First-principles data

r2SCAN predicts that P_In defect near the interface between Al2O3 and In-terminated InP(001) (distance into InP from interface 1 of 0.9 Å, interface 1 being the upper (001) face of InP with cation termination, against Al2O3, neighbours 2 O + 2 P) (remark: one site in one model; shallow levels aren't counted; includes a wider rearrangement of the stack) has a q(EF = E_VBM), InP of 2 e and a stable charge state at the CBM of InP of 0.00 e.